* Ba2Rh5B4 (Fmmm): r2SCAN meta-GGA unscreened plasma energy of the conduction electrons 2.99 eV, smallest principal Drude plasma energy ħω_p 2.48 eV, energy of the lowest plasmon mode 12.74 eV, solar absorptance at zero transmittance 50 %, light transmittance τv of a 10 nm layer 31 %, hyperbolic window width 0.00 eV
* intermetallic CuAl (Cm): r2SCAN meta-GGA CIE 1976 lightness 89, a* value 0.00, CIE 1976 b* coordinate -1, chroma in the CIE L*a*b* colour space 1
* CaLaCuS3 (Pnma): r²SCAN shifted to the HSE06 gap refractive index at 589 nm for light polarized along a 2.83, refractive index at 589 nm for light polarized along b 2.78, refractive index for 589 nm light polarised parallel to the c-axis 2.82
* C6H9NO5S (P21): r²SCAN+rVV10 energy offset between the first and second valence bands 0.03 eV
* HfNb3S6 (P6322): r2SCAN meta-GGA theoretical bandgap 0.00 eV
* platinum copper germanide Pt2CuGe (P4/mmm): r2SCAN meta-GGA formation energy from the elements -0.25 eV per atom
* Y2BiPuO8 (Cmmm): r²SCAN shifted to the HSE06 gap theoretical absorption threshold measured from the band-gap energy 0.00 eV, direct absorption onset at α = 10 μm⁻¹ 1.24 eV, linear absorption coefficient (direct transitions, 589 nm) 12 per μm, limiting efficiency of a 0.5-micrometre-thick solar cell based on the direct absorption spectrum 31.5 %
* intermetallic SrMg2Zn9 (R-3m): r2SCAN meta-GGA imaginary part of the interband dielectric function at 0.5 eV 107, imaginary part of the interband dielectric function at 0.75 eV 73, imaginary part of the interband dielectric function at 1 eV 59, imaginary part of the interband dielectric function at 1.25 eV 44, imaginary part of the interband dielectric function at 1.5 eV 37, imaginary part of the interband dielectric function at 2 eV 37
* NaLiO (P4/nmm): r2SCAN meta-GGA electron density-of-states effective mass 0.53 m_0, CB effective density of states at room temperature 9.6e+18 cm^-3, splitting between the lowest and second-lowest conduction bands 2.97 eV, effective hole mass 2.6 m_0, m*_DOS,h 7.9 m_0, valence-band effective DOS at room temperature 5.5e+20 cm^-3
* thallium manganese bromide TlMnBr3 (Pnma): r²SCAN+U+rVV10 me* 0.62 m_0
* NaSc(SO4)2 (C2/m): r2SCAN meta-GGA hole mass along the b-axis 2.0 m_0, effective hole mass 21° away from the [101] direction 2.9 m_0, effective hole mass 13° away from the [10−1] direction 42 m_0
* rubidium thallium manganese selenide RbTlMnSe2 (C2/m): r²SCAN+rVV10 shifted to the HSE06 gap index of refraction for 589 nm light polarized perpendicular to the bc-plane 2.43, refractive index at 589 nm for light polarized along b 2.52, refractive index for 589 nm light polarised parallel to the c-axis 2.63